First-principles data

| crystal | case | method | remark | ΔBE (Si 2p, same atom, with defect minus without) [eV] |
|---|---|---|---|---|
| SiO2 on Si(110) | Si atom (bonded to 3 O at 1.62 to 1.63 Å and 1 Si at 2.55 Å; 1.3 Å from the defect's centre; 5.3 Å into the amorphous SiO2 from the interface) at an O vacancy (charge 0; 5.5 Å into the amorphous SiO2 from the interface) in a stack | HSE06 ΔSCF | atoms' shifts narrowly missed their lab check; one small model of the interface; the frozen core made Si's shifts 12% too large in test molecules | -0.56 |